GeMoSiV (Pmm2) was studied in OFR2, where its electronic density of states near the Fermi level (within about 0.2 eV) equals 0.663 states/eV per atom.
Hf4ScTi (Amm2) ((100) plane strained biaxially by +1.2%) was studied in GGA-PBEsol, where its electronic density of states near the Fermi level (within about 0.2 eV) equals 0.734 states/eV per atom, its strain energy E_s equals 3.595 meV per atom and its mean in-plane normal stress in the tension-positive convention equals 2.249 GPa.
β-Sn (I41/amd) ((100) plane strained biaxially by -1.2%) was studied in PBEsol+SOC, where its electronic density of states near the Fermi level (within about 0.2 eV) equals 0.477 states/eV per atom and its avg. Fermi velocity v_F equals 12.45 10⁵ m/s.
Cu2Ir2Pt (C2/m) was studied in mBEEF, where its electronic density of states near the Fermi level (within about 0.2 eV) equals 0.664 states/eV per atom.
CoGe2Ir (Pmn21) (+2% [010] uniaxial strain, lateral dimensions fixed) was studied in r²SCAN, where its electronic density of states near the Fermi level (within about 0.2 eV) equals 0.696 states/eV per atom, its strain energy E_s equals 5.723 meV per atom and its longitudinal stress in uniaxial tension (+) or compression (−) equals 6.169 GPa.
3R-NbSe2 (-1% [11-20] uniaxial strain) was studied in optB88-vdW, where its electronic density of states near the Fermi level (within about 0.2 eV) equals 0.974 states/eV per atom, its avg. Fermi velocity v_F equals 2.212 10⁵ m/s, its strain energy E_s equals 0.832 meV per atom and its longitudinal stress in uniaxial tension (+) or compression (−) equals -1.241 GPa.
Within DFT-LDA, As4B2In3Sb (R3m) (remark: doubtful) is found to have an electronic density of states near the Fermi level (within about 0.2 eV) of 0.059 states/eV per atom.
Within HSE, IrTaZn (Imm2) is found to have an electronic density of states near the Fermi level (within about 0.2 eV) of 0.400 states/eV per atom and an avg. Fermi velocity v_F of 6.277 10⁵ m/s.